{"formula": "bare, distorted (100) surface of cubic TaN", "case": "surface Ta atom (bonded to 5 N, and to 2 C of the adsorbate; 0.7 Å below the adsorbate-free surface's top heavy atom) beside intact adsorbed CoCp2, surface concentration Γ = 0.65 nm⁻²", "xc": "r2SCAN ΔSCF on r2SCAN+rVV10 geometries", "remark": "its lab check passed, but had no case like this; the thin slab distorts; the surface is metastable, as it has a lower form; partly dissociated, with a bond stretched by over 18%; the slab is probably too thin, so it may be 0.4 eV off", "Ta 4f7/2 core-level shift with respect to the substrate line [eV]": -0.08, "initial-state component of the Ta 4f7/2 binding energy shift with respect to the substrate line [eV]": -0.16, "relaxation contribution to the Ta 4f7/2 chemical shift with respect to the substrate peak [eV]": 0.08}